Within LAK with a full core hole on r2SCAN geometries, an O atom (neighbours Ga at 1.94 Å (which has 5 O), Ga at 1.98 Å (5 O), Zn at 1.99 Å (4 O), Zn at 2.48 Å (4 O); 2.53 Å from the defect) at an O vacancy (charge 0; the missing O was bonded to 1 In and 2 Zn; nearest metals Zn at 1.6 Å, In at 1.6 Å, Zn at 1.9 Å, Ga at 3.4 Å and Ga at 3.6 Å) in In-Ga-Zn oxide (amorphous, 1:2:1 metal atomic ratio) (remark: such values missed their lab check; a learned potential made the glass) is found to have a shift of the onset of the O K-edge absorption (relative to the same atom without the defect) of -0.68 eV and a shift of the centroid of the O K-edge absorption (relative to the same atom without the defect) of -0.16 eV.

Al on Hf's site next to Ti on Hf's site in HfZrO4 (Pc) (polar orthorhombic phase, Hf and Zr in alternate (001) planes, charge -2, spin 1/2, about C1 symmetry, nucleus: Ti with 6 O at 1.98 to 2.19 Å, part of the defect and with the most spin) was studied in DD-PBE0 on HSE06 geometries, where its net spin on the atom (in its Voronoi cell) equals 0.894 electrons.

wurtzite GaN with Lu on 33.3% of the cation sites ((0001) film at +1% biaxial strain, one quasi-random Ga32Lu16N48 cell, uniform polarization reversal through the layered hexagonal structure) was studied in DFT (PBEsol) (remark: the same calculation in r2SCAN+rVV10 missed its lab check; real films switch at far lower fields), where its intrinsic coercive field from the path's steepest slope (forward) equals 23.3 MV/cm and its intrinsic coercive field from the path's steepest slope (backward) equals 23.3 MV/cm.

Within r2SCAN ΔSCF on r2SCAN+rVV10 geometries, a Zn atom (in C2H5OZn; bonded to O, and to 2 O of the surface) of the adsorbed product of the step O-ZnEt* + N2O → O-Zn(OEt)* + N2 (earlier: ZnEt2 binds at O-H and loses Et as C2H6) on hydroxylated (0001) surface of wurtzite ZnO with 5.6 bridging OH groups per nm² (areal coverage of 0.92 per square nanometer) (remark: its lab check passed, but had no case like this; the slab has an unscreened polarization field; the product may have lower forms) is found to have a final-state (screening) part of the Zn 2p3/2 shift (relative to the substrate's own line) of 0.04 eV.

Al(CH₃CH(CH₂)CH₃)F* decomposition to AlF* and CH₃CH(CH₂)CH₃* on the Al termination of Ni₂Al₃(101̄1) was studied in optB88-vdW//rev-vdW-DF2 (remark: the same calculation in rev-vdW-DF2 missed its lab check), where its activation barrier from the adsorbed reactant equals 0.72 eV.

Within hybrid DFT (HSE06), Sc on Y's site in cubic Y2O3 (Ia-3) (charge +1, spin 1/2, on the Y site with 6 O at a mean 2.28 Å, about C1 symmetry, nucleus: O with 4 Y at 2.23 to 2.35 Å, 2.98 Å from the atom with the most spin) is found to have an isotropic ¹⁷O hyperfine coupling a of -2.97 MHz, an axial ¹⁷O hyperfine coupling b (A∥ = a + 2b) of -4.84 MHz, a quadrupole coupling eQVzz/h of ¹⁷O of -0.97 MHz, a field-gradient asymmetry η of 0.69, a net spin on the atom (in its Voronoi cell) of 0.026 electrons and a net s spin on the atom (in its PAW sphere) of 0.001 electrons.

H diffusion along the coincidence interface of Ru(0001) with Ti(0001) (domain matching at 16:13 surface unit cells, 13.9° twist, Ti carrying strains of 2.2% and 2.2%) was studied in RPBE (remark: the same calculation in r2SCAN missed its lab check; an idealized interface; metastable, as the host can rebuild around the defect; the defect probably lies lower away from the interface), where its segregation energy from its most stable site in bulk Ru (negative if bound) equals -0.50 eV.

C grain boundary diffusion along the Σ9 (221)[11̄0] symmetric tilt boundary in fcc Au was studied in RPBE (remark: the same calculation in r2SCAN missed its lab check), where its segregation energy from its most stable site in bulk Au (negative if bound) equals -0.50 eV.

Within DFT (r2SCAN), MgAl₂O₄ (Fd3̄m) (spinel structure, shear on (111) along [1̄1̄2], other stresses relaxed) (remark: not checked against measurements; in r2SCAN an instability sets in before the peak) is found to have an engineering shear strain at the peak stress of 28 %.

Diffusion of interstitial vanadium in monoclinic ZrO₂ (path: the lowest for long-range travel along one line, charge +2) was studied in DFT (r2SCAN) (remark: a rival form or path lies close; not checked against measurements), where its migration volume (positive if pressure raises the barrier) equals 10.3 Å³.

Within optB88-vdW//rev-vdW-DF2, Si₃H₈* → SiH₃SiHSiH₃* + H* on Si-terminated Mo₃Si(110) with 8.9 Si/nm² preadsorbed (1.35 nm² surface supercell) (remark: the same calculation in rev-vdW-DF2 missed its lab check on clean surfaces' barriers; the barrier may be too low, as DFT didn't follow the whole path) is found to have an activation barrier from the adsorbed reactant of 0.45 eV, a reverse activation barrier from the separately adsorbed products of 1.36 eV and an energy of the transition state relative to the gas-phase reactant of -0.26 eV.

gaseous Hf2(C8H20N2Si)4 (C8H20N2Si has SMILES CC(C)[N-][Si](C)(C)[N-]C(C)C) (from the crystal with space group P21/c, 4 formula units per primitive cell, hypothetical packing copied from the Zr analogue) was studied in rev-vdW-DF2, where its dipole moment equals 0.62 D, its mean Hf-N bond length equals 2.183 Å and its mean bridged Hf-Hf distance equals 3.519 Å.